First-principles data

- GaScMg (Pnma, #62): DFT-PBEsol volume 19.6 Å³/atom
- D022 NbPd3 (I4/mmm), W substituting for Nb, 1 in 9: optB88-vdW density of states within about 0.4 eV of the Fermi level 0.528 states/eV per atom
- Pb₅Sn₃Ru (Amm2, #38): DFT (r2SCAN) mean distance from Pb to its nearest neighbour 2.936 Å
- PbTiO3 (C2/c), P substituting for O (site 2 of 3), 1 in 24: DFT (r2SCAN) calculated widest gap near the Fermi level 1.389 eV, calculated gap between filled and empty levels 0.963 eV
- (100) Hf₅N₄ surface (I4/m, #87), d_slab = 3.5 Å: hybrid DFT (HSE06) (remark: doubtful: it includes the strain energy of another functional's geometry) surface energy 2.23 J/m2
- Ge₃S₂I₂ (C2/m, #12): DFT (r2SCAN) (remark: doubtful: it includes the strain energy of another functional's geometry) formation energy -0.28 eV/atom
- In₄CuCa (P2₁/m, #11): hybrid DFT (HSE06) density of states within about 0.4 eV of the Fermi level 0.254 states/eV per atom
- Ge₂SbS₃ (P-1, #2), Te replacing Sb, 1-in-6 replacement: DFT (LDA) (remark: doubtful: it includes the strain energy of another functional's geometry) substitution energy 0.48 eV